DFT results

formula & space group & functional & bulk modulus [GPa] \\
\hline
NaSr7Cu8O16 & I4/mmm, #139 & r2SCAN+U & 116 \\
Li16Mn7NbTe8O48 & P1, #1 & r2SCAN+U & 152 \\